DFT-r2SCAN predicts that KC8 (Fmmm) has a total magnetic moment per atom of 0.00 μ_B/atom.